Crystal & Symmetry & Functional & Intrinsic S at T = 900 K (DOS scattering model) [uV/K] \\
\hline
AgBaTeF & P4/nmm, no. 129 & r2SCAN + SOC & -866 \\